DFT results

[PET-OMat-S (machine-learned potential)] Cu2AgCo in No. 166: cell volume per atom = 13.2 Å^3/atom
[PBE] Cs2SnBr2I4 in Imm2, -1.6% uniaxial strain along [001]: first-shell Cs bond distance (max.) = 4.245 angstrom, ⟨ε_⊥⟩ = 0.439 %
[RPBE] copper(I) telluride in No. 141: E − E(Fm-3m) = 42.33 meV atom⁻¹
[HSE06@PBE] NaBH8O7 in No. 2: calculated energy gap = 6.31 eV
[PBE] sellaite (magnesium fluoride), under uniaxial strain of +1.6% in the [110] direction, other dimensions fixed: static dielectric constant ε_0 = 5.6; vs observed: unstrained MgF2 (P42/mnm): static permittivity 5.5
[PBE] MoReO6, freestanding sheet: density of electronic states g(E) within roughly 0.2 eV on either side of the Fermi level = 0.174 states/eV per atom
[PBEsol] Sn3Ge3Se3TeS2 in No. 38, pressurized to 0.5 GPa: cell volume per atom = 23.8 Å^3/atom
[rev-vdW-DF2] Mo4SeTe7 in P3m1: lattice parameter a = 3.505 angstrom, lattice constant c = 27.86 angstrom, ρ_calc = 7.597 g/cm³, average distance from each atom to its closest neighbor = 2.702 angstrom